{"formula": "NiCrO₃", "sg": "P-1, no. 2", "xc": "r2SCAN+U", "volume [Å³ per atom]": 10}
{"formula": "LuYPd4Ag4", "sg": "Amm2", "xc": "DFT (r2SCAN)", "ΔE_f [eV/atom]": -0.6}
{"formula": "HoTm", "sg": "P-6m2, no. 187", "xc": "DFT (r2SCAN)", "density [g/cm³]": 8.88, "density of states at the Fermi energy [per eV per atom]": 0.84}
{"formula": "K2Ge2TaNbO10", "sg": "Pc", "xc": "DFT (r2SCAN)", "shear modulus [GPa]": 44, "elastic modulus (E) [GPa]": 108}
{"formula": "NiPd₃O₄", "sg": "Fmmm, no. 69", "xc": "r2SCAN+U", "density [g/cm³]": 7.56, "density of states at the Fermi energy [per eV per atom]": 0.061}
{"formula": "Nb6V3O11", "sg": "P-3m1", "xc": "r2SCAN+U, with independent particles", "k_film(365 nm)": 1.59, "thin-film refractive index (n) at λ = 365 nm": 2.39}
{"formula": "Cd₄SbP₃", "sg": "P2₁, no. 4", "case": "(001) slab", "xc": "r2SCAN+rVV10", "surface energy [J m-2]": 0.6}
{"formula": "MgB₂C₂", "sg": "Cmce, no. 64", "xc": "DFT (r2SCAN)", "bulk elastic modulus [GPa]": 165}